## polar dissociation of an isolated Ir(CO)(N2) molecule to Ir(CO)⁻ and N2⁺ by electron impact
r2SCAN-D4//ωB97X-D3(BJ) results
remark: not checked against measurements; includes a large, rough spin-orbit shift
thermochemical threshold Eth(0 K): 15.58 eV

## aqueous-phase complexation reaction Ti(OH)4(H2O)2 + H2NSO3⁻ + H⁺ ⇌ Ti(H2NSO3)(OH)3(H2O)2 + H2O, ligand, in any protonation state: sulfamate
ωB97M-V/C-PCM//B3LYP-D4 with no outer waters and a literature proton hydration energy results
remark: not checked against measurements, and ωB97M-V/SMD's mean absolute error on binding constants is 8.1 log units
logarithmic equilibrium constant log K at 25 °C: 2.5

## gaseous tert-butanol (tBuOH), C atom (bonded to 3 H and C; one of 3 alike), isolated molecule
RPBE ΔSCF on r2SCAN+rVV10 geometries results
C 1s binding energy (referenced to the vacuum level, calibrated to one measured line): 290.49 eV
C 1s core-level shift with respect to C bound to 4 H atoms in gaseous CH4: -0.36 eV

## HfO2(-111) (monoclinic, fluorinated, F coverage 18.3 nm⁻²), O atom (bonded to Ru, and to Hf of the surface) of intact adsorbed RuO4, coverage 0.76 per nm²
r2SCAN on r2SCAN+rVV10 geometries results
remark: the surface is metastable, as it has a lower form; a bond of the surface opens
net Bader charge of the oxygen atom in the ground state: -0.74 e

## Ti(cyclo[CCHCHCHCH])Cp adsorbed on Si-terminated C54-TiSi2(111)
rev-vdW-DF2 results
shortest Ti–Si bond length between adsorbate and surface: 2.71 Å
shortest titanium-titanium bond from adsorbate to surface: 2.91 Å
shortest C–Si bond length between adsorbate and surface: 1.94 Å
shortest C–Ti bond length between adsorbate and surface: 2.46 Å
maximum Ti-C bond length within the adsorbate: 2.43 Å
longest carbon-carbon bond length in the adsorbate: 1.46 Å

## the reaction Nb(N(CH3)2)5(g) + 4 SiH3Cl(g) → NbSi2(s) + 5 CH3NCH2(g) + 2 SiCl2(g) + 17/2 H2(g)
RPBE//rev-vdW-DF2 results
remark: this method missed its lab check, putting depositions too far uphill
ΔEel for the reaction: 5.70 eV
ΔG at 200 °C with each gas at 1 bar: -2.33 eV
ΔG at 300 °C with each gas at 1 bar: -3.76 eV
ΔG at 400 °C with each gas at 1 bar: -5.20 eV

## LaAlO3 with an amorphous structure, reaction La-O + NH3 → La-NH2 + H-O of one molecule with one La-O bond, at one 2.28 Å bond picked for a low transition state, with the attacked La bonded to 6 O, and the leaving O to 3 La at angles of 103° and 114° to the bond
PBE0-D3(BJ) on r2SCAN+rVV10 geometries results
remark: not checked against measurements; a learned potential made the glass; other bonds change too; the search is unsure in glasses with a metal
initial-state energy (molecule next to the bond) referenced to the free gas and the bare glass: -1.00 eV

## the reaction NH3* + I* → NH2* + HI* on Ni-terminated δ-Ni2Si(100) (axes b < a < c)
RPBE//rev-vdW-DF2 results
remark: not checked against measurements
reaction energy for separately adsorbed reactants and products: 1.68 eV

## t-phase HfO2 (P42/nmc) with 18.8% Al (cation-site basis) and 4.69% compensating O vacancies (O-site basis), stress-free, one quasi-random Hf26Al6O61 cell
r2SCAN results
remark: the same calculation in r2SCAN+rVV10 missed its lab check; the polar phase is strongly distorted; the tetragonal cell is distorted, and is tetragonal only on average
energy relative to the polar orthorhombic Pca2_1 phase: -75.1 meV per formula unit

## S-for-Si substitution at the Ru(0001)/Si-terminated CoSi2(111) CSL interface, one solute atom per 0.86 nm², matched at 7:13 surface cells, rotated by 5.2°, Ru strained by 2% and 2%
RPBE results
remark: the same calculation in r2SCAN missed its lab check; an idealized interface, with no sites tried inside the Ru; the conductor would break within itself first
free-surface minus interface segregation energy per solute atom (Rice-Wang, negative = embrittling), with the solute on the CoSi2 fracture surface: -1.42 eV

## the gas-phase reaction Pb(OiPr)2 → Pb(OH)(OiPr) + propene
CCSD(T)//PBE0-D3(BJ) results
remark: not checked against measurements
one-step enthalpy of the transition state relative to the reactants at 298 K: 253.3 kJ mol⁻¹

## amorphous In-Ga-Zn-O (In:Ga:Zn = 1:1:4), O atom (bonded to 1 Ga and 3 Zn; 2.92 Å from the defect) at an O vacancy holding two H (charge 0; as two H on metals; the missing O was bonded to 2 Ga and 1 Zn; nearest metals Zn at 1.9 Å, Ga at 1.9 Å, Ga at 2.1 Å, Ga at 3.0 Å and Ga at 3.1 Å)
LAK on r2SCAN geometries results
remark: such values missed their lab check; a learned potential made the glass; includes a lasting rearrangement of the glass
¹⁷O NMR quadrupolar coupling parameter C_Q: -3.51 MHz